Computed values

With RPBE on rescaled r²SCAN geometries, we obtain for a freestanding NW (wire axis ∥ [100], D = 0.64 nm) of Ni2Si (dinickel silicide) (space group Pnma, #62) (15 atoms per repeat, as Ni10Si5, 300 K, current along the wire) (remark: not checked against measurements; partly reconstructed from the ideal cut; functionals differ widely on its moments) a ballistic conductance at E − E_F = -0.2 eV of 2.26 G₀, a ballistic conductance at E − E_F = -0.1 eV of 1.73 G₀, a ballistic conductance at E − E_F = +0.1 eV of 2.55 G₀ and a ballistic conductance at E − E_F = +0.2 eV of 2.99 G₀.
Calculations on a vacancy of O in alpha-SnO (space group P4/nmm) (net spin 0 μB at charge +2 and 1 μB at charge +1) with DD-r²SCAN + one-dimensional multiphonon theory with HSE06 coupling (remark: one charge is never the lowest (negative U); from an extrapolated curve; near or past the s-wave limit, so it only shows fast capture; such values missed their lab check badly, and real capture can be far faster) yield a direct multiphonon electron capture cross-section at 300 K, charge state +2 of 1.3e-12 cm².
With r²SCAN on HSE06 geometries, we obtain for B on N's site next to B on N's site in h-BN (space group P63/mmc) (at the measured lattice, charge -1, spin 1/2, about Cs symmetry, nucleus: N with 3 B at 1.38 to 1.43 Å, 2.53 Å from the atom with the most spin) (remark: in a test radical the isotropic part was over 25% off the all-electron value) a ¹⁴N isotropic hyperfine coupling constant of -1.19 MHz and a nitrogen-14 anisotropic hyperfine parameter (A∥ − a)/2 of -0.33 MHz.
Calculations on Rh(CH2CHCHCH2)Cp adsorbed on Rh(211) precovered with 7.3 CO per nm² (1.78 nm² cell) with RPBE//rev-vdW-DF2 (remark: the same calculation in rev-vdW-DF2 missed its lab check on clean surfaces; it binds differently on the clean surface) yield a coverage-induced change in adsorption energy from the clean surface (positive if weaker) of 1.28 eV.
Calculations on Ge on Si's site next to S on C's site in 4H-SiC (space group P63mc) (on the hexagonal site of C and the hexagonal site of Si, net spin 1 μB at charge +1 and 0 μB at charge 0) with DFT-r2SCAN (remark: the pair isn't bound at some charges; such values missed their lab check) yield a PL FWHM (0 K, hole capture, initial charge 0) of 0.46 eV.
With HSE06-D3(BJ)//r²SCAN+rVV10, we obtain for the etch step SOCl2(g) → Cl (on 1 Hf) + SOCl (on 1 Hf and 1 O), with the surface's O-Hf formed, and Hf-O parted (SOCl2 breaking its S-Cl bond) on clean amorphous HfO2 surface (1.19 nm² cell) (remark: not checked against measurements; one patch of a glass that a learned potential made) a binding energy of the reactant on the surface before reaction (negative if bound) of -1.46 eV and a reaction energy with the separated reactants as the zero of energy of -3.03 eV.
With optB86b-vdW on r²SCAN geometries, we obtain for In dissolved in TaC (tantalum monocarbide) (space group Fm-3m, #225) (rich limits set by the pure elements or spontaneous vacancies, ignoring other compounds) (remark: the same calculation in r2SCAN missed its lab check) an equilibrium E_a for C-vacancy-assisted diffusion from the ground-state site, Ta-rich of 6.11 eV and an equilibrium activation energy for diffusion by the C vacancy mechanism, relative to its most stable site (C-rich limit) of 7.90 eV.
Calculations on a Ga atom (bonded to 4 O; to 5 O without the defect; 2.30 Å from the defect) at an O vacancy holding two H (charge +2; as one H on metal and a hydroxyl; the missing O was bonded to 1 In, 2 Ga and 1 Zn; nearest metals Ga at 1.8 Å, Ga at 2.3 Å, In at 2.4 Å, Zn at 2.8 Å and Ga at 3.4 Å) in a-InGaZnO (In:Ga:Zn = 2:3:1) with DFT-r2SCAN (remark: such values missed their lab check; a learned potential made the glass) yield a NQCC C_Q for Ga-71 of -15.8 MHz and a η (EFG) of 0.83.
Calculations on interstitial oxygen near the interface between amorphous HfO2 and the underlying amorphous InGaZnO4 (1.1 Å into the amorphous InGaZnO4 from interface 1, bonded to 1 Hf + 1 O + 1 Zn at charge +2, bonded to 2 In + 1 Zn at charge -2, Fermi level at the VBM of amorphous InGaZnO4, against O2 molecules) with DFT-HSE06 (remark: one site in one model; the defect moves or rebonds away from this site; not checked against measurements) yield a formation energy for a defect charge of 0 of 0.83 eV.
With r²SCAN+rVV10, we obtain for perovskite (KTaO3)_8 containing 1 substitutional Na at K positions (stress-free, space group Pm-3m) (remark: not checked against measurements) a mean K–X distance (X = bonded atom) of 2.814 Å, a shortest bond distance involving potassium of 2.805 Å, an effective coordination number (ECN) of potassium of 12.0, a maximum displacement of potassium atoms from their ideal sites of 0.00 Å, a mean Na–X distance (X = bonded atom) of 2.793 Å and a shortest bond distance involving sodium of 2.793 Å.
Calculations on a vacancy of Ti in tetragonal SrTiO3 (space group I4/mcm) (net spin 1 μB at charge -1 and 0 μB at charge -2, in a metastable form at charge -2) with DD-r²SCAN + one-dimensional multiphonon theory with HSE06 coupling (remark: one charge is never the lowest (negative U); depends on the cell's size; may include a distortion of the host itself; other routes probably dominate; such values missed their lab check badly, and real capture can be far faster) yield a direct multiphonon electron capture cross-section at 300 K, charge state -1 of 8.7e-17 cm².
With HISS, we obtain for V_Mo near the a-SiO2/1L-MoS2 interface (3.1 Å into the monolayer MoS2 from interface 1, at a site bonded to 6 S, Fermi level at the VBM of monolayer MoS2, against bcc Mo) (remark: one site in one model; a hybrid's energy for a metal is a doubtful reference; not checked against measurements) a formation energy for a defect charge of +1 of 7.87 eV.
Calculations on Cl on O's site in amorphous InGaZnO4 of low density (5.53 g/cm³) (at an O site originally bonded to In at 2.14 Å, In at 2.18 Å, In at 2.25 Å, In at 2.26 Å) with DFT-r2SCAN (remark: a learned potential made the glass; not checked against measurements; one site in one model; one of its charges may have a lower form; the ion has left its site, so it's more like an interstitial near a neutral vacancy; in a larger cell the conduction band may take its electrons) yield a (+/-) charge transition level below the CBM of -0.72 eV.
Calculations on CHC(O)CC(O)O/Ir(100) with r²SCAN+rVV10//rev-vdW-DF2 (remark: the same calculation in rev-vdW-DF2 missed its lab check) yield an E_form (ref. CH4(g), H2O(g), H2(g)) of 5.31 eV.
With r²SCAN+rVV10, we obtain for AlN with dual cation substitution by Mg (16.7%) and Hf (16.7%) in the layered-hexagonal (h-BN-type) phase, layers held planar (clamped to the wurtzite phase's (0001) plane at +1% biaxial strain, one quasi-random Al32Mg8Hf8N48 cell) (remark: not checked against measurements) an a-axis length of 3.268 Å and a lattice parameter c of 4.461 Å.
Calculations on the reaction PH2* → PH* + H* (decomposition of an adsorbed fragment; the group's H moves to a surface Si atom that is three or more bonds from its site, and its P atom bonds to a surface Si atom that is bonded to its site) at two neighbouring rebonded atoms at a step's foot (Si-PH2 and Si-H) on rebonded SB-stepped Si(001)-2×1 surface (otherwise bare) (4.73 nm² cell) with r²SCAN+rVV10 (remark: not checked against measurements; a bare dimer is flat rather than buckled in some state; the steps were kept buckled, though a level form with spins is lower in some methods) yield a ΔE_rxn of -0.71 eV.
Calculations on vacancy-assisted Ag migration in IrAl (space group Pm-3m, #221) (on Ir's site, paired with a vacancy of Ir) with DFT-r2SCAN (remark: this method missed its lab check; the ideal crystal is unstable in this method; an upper bound) yield an activation energy for diffusion with a frozen-in vacancy concentration of 4.91 eV.
Calculations on a Ga atom (bonded to 4 O at 1.81 to 1.87 Å) in a-Ga-Zn-O (cation ratio Ga:Zn = 1:2) (defect-free, quenched sample 7) with LAK on r²SCAN geometries (remark: such values missed their lab check; a learned potential made the glass) yield a NQCC C_Q for Ga-71 of 11.3 MHz.
Calculations on Ni at the Σ7 (111) twist grain boundary in fcc Cu (one solute atom per 1.16 nm²) with RPBE (remark: only its sign in r2SCAN was checked against measurements) yield a Rice-Wang change in cleavage work per impurity atom (negative when embrittling), impurity at its minimum-energy site on either cleaved surface of 0.01 eV.
Calculations on perovskite SrTiO3 with 1 In_Ti and 1 Nb_Ti substitutions in 8 formula units (lowest arrangement found, stress-free, space group P1) with r²SCAN+rVV10 (remark: not checked against measurements) yield a relative contribution of O orbitals to the VB edge of 0.97, a Ti contribution to the conduction band minimum of 0.74, a Nb contribution to the conduction band minimum of 0.18 and an O contribution to the conduction band minimum of 0.06.
Calculations on polar orthorhombic Hf0.5Zr0.5O2 (space group Pca2₁) (clamped to the polar phase's (101) plane at -3% biaxial strain, in its own lowest orientation, one quasi-random Hf16Zr16O64 cell) with r²SCAN+rVV10 yield a unit-cell volume per cation site of 32.38 Å3 and a mean biaxial stress (tension positive) of -13.2 GPa.
With DFT-HSE06, we obtain for a single oxygen vacancy near the interface between (100)-oriented orthorhombic HfO2 and the amorphous SiO2 beneath it (4.4 Å into the amorphous SiO2 from interface 1, at a site bonded to 2 Si) (remark: one site in one model; a metastable level; not converged with the cell's size; this method missed its lab check; includes rebonding) an optical charge transition level from +1 to +2 with respect to the VBM of orthorhombic-phase HfO2, positive upward of 1.40 eV, an E_relax after vertical transition (+1 → +2) of 2.86 eV and a mass-weighted displacement ΔQ between charge states +2 and +1 of 10.8 amu^½ Å.
Calculations on Cr on the Ti site in anatase (titania) (net spin 1 μB at charge +1 and 2 μB at charge 0) with r²SCAN + one-dimensional multiphonon theory with HSE06 coupling (remark: from an extrapolated curve; other routes probably dominate; such values missed their lab check badly, and real capture can be far faster) yield a direct multiphonon electron capture cross-section at 300 K, charge state +1 of 1.3e-16 cm².
Calculations on a N interstitial in bixbyite lanthanum(III) oxide with DFT-HSE06 (remark: a lower state may be missing; this method missed its lab check on levels) yield a ZPL position for hole capture by a center of charge -1 of 2.66 eV, a lattice relaxation energy for hole capture by the -1 charge state of 1.45 eV, a luminescence band maximum for radiative capture of a hole by the defect with charge -1 of 1.20 eV and a PL FWHM (300 K, hole capture, initial charge -1) of 0.79 eV.
Calculations on a-SiOₓ with x = 1.75 and one extra Mo atom (Fermi level at mid-gap) with HSE06 on r²SCAN geometries (remark: not checked against measurements; the glass is a bond-switching model; no lower charge was tried) yield a most stable charge state of 0.00 e.
Calculations on oxygen vacancy with incorporated sulfur near the interface between amorphous Al2O3 and the amorphous InGa3Zn2O8 beneath it (0.3 Å into the amorphous InGa3Zn2O8 from interface 1) with TASK (remark: one site in one model; a metastable level in HSE06; the glass itself may hold the carrier; the passivant doesn't stay bonded at the defect; includes a wider rearrangement of the stack; an unsure charge correction; its depth differs with its charge; the same calculation in HSE06 missed its lab check) yield a trap energy E_T − E_V for the +6/+5 transition, with respect to the a-InGa3Zn2O8 valence band of 2.20 eV and a trap energy E_T − E_V for the +5/+4 transition, with respect to the a-InGa3Zn2O8 valence band of 0.42 eV.
With optB88-vdW//rev-vdW-DF2, we obtain for the reaction SiH2I2* → SiHI2* + H* on Si-terminated IrSi(011) (axes b < a < c) precovered with 8.3 I per nm² (1.57 nm² cell) (remark: not checked against measurements; the layer rearranges into a higher form than its reference, and a lower one may exist; an adsorbed state may be short-lived) a surface reaction energy ΔE, each adsorbate in its own cell of 1.02 eV.
Calculations on F on the N site paired with As on the N site in GaN (gallium(III) nitride) (charge +2, Cs symmetry, atom: the defect's F, with 4 Ga as neighbours) with DFT-r2SCAN yield a maximum eigenvalue of the atom's 3×3 on-site Hessian block (all other atoms frozen) of 5.21 eV/Å², a middle eigenvalue of the on-site force-constant matrix with all other atoms held fixed of 3.70 eV/Å² and a smallest eigenvalue of the on-site force-constant matrix with all other atoms held fixed of 2.83 eV/Å².
Calculations on splitting of chemisorbed CH3CH2CH3 into adsorbed CH3CHCH3 and a hydrogen adatom on Al-terminated NiAl(100) with RPBE//rev-vdW-DF2 yield a transition-state energy referenced to the vapour-phase reactant of 1.35 eV.
With DFT-r2SCAN, we obtain for an N dangling bond (backed by two Si) with added H near the interface of SiO2 on Si3N4 (model 2) (5.1 Å into the amorphous Si3N4 from interface 1) (remark: one site in one model; a lower structure may be missing; not checked against measurements) a binding energy of H relative to a free H atom (positive if bound), charge state 0 before and after binding of 4.85 eV, a binding energy of H relative to a free H atom (positive if bound), Fermi level at the VBM of amorphous Si3N4 of 4.85 eV, a hydrogen binding energy (positive when bound, relative to the free atom) for a midgap Fermi level in amorphous Si3N4 of 3.59 eV and an E_b(H) at E_F = E_C of a-Si3N4 (vs. free H atom, E_b > 0 means bound) of 1.81 eV.
Calculations on an O atom (bonded to 1 In, 2 Ga and 1 Zn at 1.92 to 2.44 Å) in a-InGaZnO (In:Ga:Zn = 1:4:1) (defect-free, quenched sample 7) with LAK on r²SCAN geometries (remark: such values missed their lab check; a learned potential made the glass; the sign means little, as η is near 1) yield a ¹⁷O C_Q of -2.74 MHz.
Calculations on a Pt interstitial in antiferroelectric lead zirconium oxide with r²SCAN with HSE06 band edges (remark: a lower state may be missing; a further charge may be stable) yield a most positive thermodynamically stable charge state of 4 e and a lower end of the stable charge-state range of -4 e.